PBEsol on HSE06 geometries run on c-Si, S_Si-O_i, charge +1, spin 1/2, about C1 symmetry, nucleus: Si with 4 Si at 2.35 to 2.36 Å, 3.66 Å from the atom with the most spin finished: net spin on the atom (in its Voronoi cell) = 0.025 electrons